According to scalar-relativistic r2SCAN, the Co + Br system (two neutral atoms in free space) (lowest electronic state found) has a highest occupied orbital energy (1.2 Å apart) of -5.68 eV, a highest occupied orbital energy (1.3 Å apart) of -4.98 eV, a highest occupied orbital energy (1.4 Å apart) of -4.52 eV, a highest occupied orbital energy (1.5 Å apart) of -4.23 eV, a highest occupied orbital energy (1.6 Å apart) of -4.67 eV and a highest occupied orbital energy (1.8 Å apart) of -4.66 eV.
According to HSE06 + Boltzmann transport with a constant mean free path, primitive tetragonal YRh$_{4}$B$_{4}$ (r2SCAN structure) (remark: the same calculation in r2SCAN missed its lab check) has an ordinary weak-field Hall coefficient at 295 K (negative if electron-like) (field along a) of -0.393 ×10⁻¹⁰ m³/C, an ordinary weak-field Hall coefficient at 295 K (negative if electron-like) (field along c) of -3.82 ×10⁻¹⁰ m³/C and an ordinary weak-field Hall coefficient at 295 K (negative if electron-like) (averaged over directions) of -1.54 ×10⁻¹⁰ m³/C.